DFT results

Task: estimate the PET-OMAD-S (machine-learned potential) result for Pt2AgGa in Fmmm.
Answer: cell volume per atom 15.1 Å³ per atom

Task: estimate the PBEsol result for K4Bi3SbS4Se4 in Cm.
Answer: cell volume per atom 27.9 Å³ per atom

Q: What does PBEsol give for ordered Ta0.75Nb1.25N3 in Pm?
A: The cell volume per atom is 9.8 Å³ per atom.

Q: What does MACE-MPA-0 (machine-learned potential) give for Ca2PBr in R-3m?
A: The cell volume per atom is 28.3 Å³ per atom.

Task: estimate the HSE06 result for Ce2N2Se in P-3m1.
Answer: cell volume per atom 18.2 Å³ per atom

Task: estimate the SevenNet-l3i5 (machine-learned potential) result for YPt2Al in R-3m.
Answer: cell volume per atom 19.3 Å³ per atom

Task: estimate the r2SCAN result for Sc6SnPbS in P3m1.
Answer: cell volume per atom 22.3 Å³ per atom

Task: estimate the r2SCAN result for Cr2Pd3Pt5 in Pm (remark: not the ground state).
Answer: cell volume per atom 14.9 Å³ per atom

Task: estimate the r2SCAN result for RhNbO4 in P2/c.
Answer: cell volume per atom 11.0 Å³ per atom

Task: estimate the SevenNet-l3i5 (machine-learned potential) result for Ba2CaTaO6 in C2/m.
Answer: cell volume per atom 15.8 Å³ per atom

Q: What does r2SCAN give for ZrTi2PdNi3P4 in Pm?
A: The cell volume per atom is 14.2 Å³ per atom.

Q: What does r2SCAN give for La3Ag3Ga6Al2In in F222?
A: The cell volume per atom is 20.9 Å³ per atom.